Task: estimate the r2SCAN result for monoclinic AgZnAsS3 (No. 9).
Answer: ε(0) 11.8